DFT results

| Crystal | Case | Method | Remark | Stacking energy relative to AbA BcB [meV per unit cell] | Interlayer spacing d (between the facing atomic planes) [angstrom] |
|---|---|---|---|---|---|
| parallel bilayer of H-WTe2 midway between AbA BcB and AbA CaC stacking | sites lettered from the bottom, anions in capitals | rev-vdW-DF2 | not checked against measurements; sensitive to the choice of valence shells | 21.51 | 3.607 |